First-principles data

hybrid DFT (HSE06) predicts that BaSi(PO4)2 [C2/m] has a volume of 12.6 A^3/atom.
r2SCAN+U gives cubic Mn3ScAl4O12 [Im-3, no. 204] a mass density of 4.67 g cm⁻³ and a ΔE vs. competing phases of 50 meV/atom.